According to DFT-r2SCAN, tetragonal NaTlMgF6 (space group P4_2nm) has a NN Mg–F separation of 1.99 Å, a NN Tl–F separation of 2.17 Å and a NN Na–F separation of 2.22 Å.

According to DFT-r2SCAN, Lu2Mo3O12 (space group Pbcn) has a NN Mo–O separation of 1.76 Å and a NN Lu–O separation of 2.18 Å.

At the r2SCAN+rVV10 level, tetragonal Rb2PuBr6 (space group P4/mnc) shows a NN Pu–Br separation of 2.74 Å and a NN Rb–Br separation of 3.54 Å.

According to r2SCAN+rVV10, tetragonal K6O2IBr (space group P4/mmm) has a NN K–O separation of 2.60 Å, a NN K–Br separation of 3.64 Å and a NN K–I separation of 3.68 Å.

At the DFT-r2SCAN level, orthorhombic IrCu2Al4 (space group Cmmm) shows a NN Cu–Al separation of 2.52 Å and a NN Ir–Al separation of 2.53 Å.

According to r2SCAN+rVV10, monoclinic C15H7BBr4F2N2 (space group C2/c) has a NN C–H separation of 1.08 Å, a NN C–N separation of 1.34 Å, a NN B–F separation of 1.38 Å, a distance between nearest carbon atoms of 1.39 Å and a NN C–Br separation of 1.85 Å.

At the DFT-r2SCAN level, SmPdHg (space group P-62m) shows a NN Pd–Hg separation of 2.82 Å and a NN Sm–Pd separation of 3.05 Å.

At the r2SCAN+rVV10 level, monoclinic K3NpSn2S6 (space group C2/m) shows a NN Np–S separation of 2.70 Å, a NN Sn–S separation of 2.82 Å and a NN K–S separation of 3.15 Å.

At the DFT-r2SCAN level, hexagonal ScAl2 (space group P6_3/mmc) shows a distance between nearest aluminum atoms of 2.59 Å and a NN Sc–Al separation of 3.11 Å.

According to DFT-r2SCAN, monoclinic Ca2PdZn (space group P2_1/m) has a NN Pd–Zn separation of 2.56 Å, a NN Ca–Pd separation of 3.05 Å and a NN Ca–Zn separation of 3.06 Å.

According to DFT-r2SCAN, Zr7Ni3 (space group P63mc) has a NN Zr–Ni separation of 2.58 Å.

At the r2SCAN+U+rVV10 level, monoclinic Rb2HgFeBr6 (space group C2/m) shows a NN Fe–Br separation of 2.58 Å, a NN Hg–Br separation of 2.64 Å and a NN Rb–Br separation of 3.44 Å.

According to DFT-r2SCAN, Cs2SrMgF6 (space group P4/mmm) has a NN Mg–F separation of 1.91 Å, a NN Sr–F separation of 2.29 Å and a NN Cs–F separation of 3.07 Å.

At the DFT-r2SCAN level, tetragonal YHf2Ir2 (space group I4/mmm) shows a distance between nearest iridium atoms of 2.53 Å, a NN Hf–Ir separation of 2.67 Å and a NN Y–Ir separation of 3.39 Å.

According to DFT-r2SCAN, cubic RhPdCuSb (space group F-43m) has a NN Pd–Cu separation of 2.70 Å, a NN Rh–Cu separation of 2.70 Å and a NN Rh–Sb separation of 2.70 Å.

At the r2SCAN+rVV10 level, trigonal SrCa2Bi2 (space group P-3m1) shows a NN Ca–Bi separation of 3.15 Å and a NN Sr–Bi separation of 3.54 Å.

At the DFT-r2SCAN level, MgSn2 (space group Fddd) shows a NN Mg–Sn separation of 3.12 Å.

According to DFT-r2SCAN, La3Si4 (space group Immm) has a distance between nearest silicon atoms of 2.37 Å and a NN La–Si separation of 3.14 Å.

According to DFT-r2SCAN, CuVO3 (space group Cm) has a NN V–O separation of 1.64 Å and a NN Cu–O separation of 1.87 Å.

At the DFT-r2SCAN level, monoclinic PtIn2 (space group C2/m) shows a NN Pt–In separation of 2.74 Å.

According to r2SCAN+rVV10, orthorhombic Rb2PtSb2 (space group Cmcm) has a NN Pt–Sb separation of 2.66 Å, a NN Rb–Pt separation of 3.32 Å and a NN Rb–Sb separation of 3.65 Å.

According to r2SCAN+rVV10, orthorhombic Sr5Ge2Bi2 (space group Cmce) has a distance between nearest germanium atoms of 2.47 Å and a NN Sr–Bi separation of 3.34 Å.

At the r2SCAN+rVV10 level, triclinic C14H5AsO5S2W (space group P-1) shows a NN H–C separation of 1.08 Å, a NN C–O separation of 1.15 Å, a distance between nearest carbon atoms of 1.35 Å, a NN C–S separation of 1.72 Å, a NN C–As separation of 1.84 Å and a NN W–C separation of 1.98 Å.

According to DFT-r2SCAN, monoclinic NaSn2 (space group C2/m) has a distance between nearest tin atoms of 2.86 Å and a NN Na–Sn separation of 3.14 Å.